Calculated properties

Calculations on the (101) face of PdRh2La2 (#127) (slab thickness = 12.0 Å) with DFT-PBEsol yield a calculated energy band gap of 0.00 eV. Calculations on the (001) face of Mo6Nb5Ti (#71) (slab thickness = 20.3 Å) with DFT-HSE06 yield a calculated energy band gap of 0.00 eV. With DFT-PBEsol, we obtain for the (101) surface of TlSe-type TlInTe2 (I4/mcm) (5.4 Å film) a calculated energy band gap of 0.88 eV. Experiment gives bulk TlInTe2 (I4/mcm) a band gap of 0.86 eV (indirect). With N12-SX, we obtain for the (11-20) surface of InAl3P2Sb2 (R3m) (6.3 Å film) a calculated energy band gap of 0.68 eV. With DFT-r2SCAN, we obtain for ordered TiIrSi0.75Ge0.25 (#6) a calculated energy band gap of 0.00 eV. Calculations on the (100) face of AlB2PAs2 (#44) (slab thickness = 5.3 Å) with HSE12s yield a calculated energy band gap of 0.15 eV. Calculations on the (100) face of HgK2GeSe4 (#121) (slab thickness = 15.9 Å) with DFT-HSE06 yield a calculated energy band gap of 2.57 eV. With DFT (LDA), we obtain for the (010) surface of Pb5S2SeTe2 (Imm2) (6.2 Å film) a calculated energy band gap of 1.18 eV. Calculations on the (110) surface of ScHfP2 (I41/amd) (7.4 Å film) with DFT-r2SCAN yield a calculated energy band gap of 0.00 eV. Calculations on PdScP (#62) with DFT-HSE06 yield a calculated energy band gap of 0.00 eV. With HSEsol, we obtain for the (100) face of Zn2Ag3Mg3 (#71) (slab thickness = 8.3 Å) a calculated energy band gap of 0.00 eV. Calculations on the (110) surface of MgSc2Co (P4/mmm) (6.6 Å film) with DFT-HSE06 yield a calculated energy band gap of 0.00 eV. With PBEsol+DMFT, we obtain for Zr3Rh2PdAlIn2 (Amm2) a calculated energy band gap of 0.00 eV. With HISS, we obtain for Ca2MgCo2 (C2/m) a calculated energy band gap of 0.00 eV. With DFT (LDA), we obtain for the (010) face of Bi3AsS3 (#11) (slab thickness = 4.1 Å) a calculated energy band gap of 0.85 eV. With DFT-HSE06, we obtain for the (110) face of Ir4La8Ba (#12) (slab thickness = 12.3 Å) a calculated energy band gap of 0.00 eV. Calculations on Ag8SbAsP (#5) with MVS yield a calculated energy band gap of 0.00 eV. Calculations on the (11-20) surface of Cd3ZnSTe3 (R3m) (11.0 Å film) with HSE12 yield a calculated energy band gap of 2.35 eV. Calculations on the (10-10) face of LuNaO2 (#166) (slab thickness = 9.5 Å) with DFT-PBEsol yield a calculated energy band gap of 0.37 eV. Calculations on the (11-20) face of HgNaRbF6 (#149) (slab thickness = 8.8 Å) with DFT-HSE06 (remark: doubtful: the cells may differ in a second way, such as a distortion that only some of them made, so their differences needn't come from the stated change) yield a calculated energy band gap of 0.26 eV. Calculations on the (001) face of PbY2Te4 (#12) (slab thickness = 13.6 Å) with HSE12+SOC yield a calculated energy band gap of 0.89 eV. Calculations on Co3MoSi2Ge2 (#1) with WC yield a calculated energy band gap of 0.00 eV. Calculations on the (10-10) face of Al2Sc (#194) (slab thickness = 9.2 Å) with DFT-HSE06 yield a calculated energy band gap of 0.00 eV. In the lab, bulk Al2Sc (C15 (Cu2Mg type), Fd-3m) shows a band gap of 0 eV (a metal, no gap). With DFT-HSE06, we obtain for the (10-10) face of MoHfSi (#189) (slab thickness = 18.2 Å) a calculated energy band gap of 0.00 eV.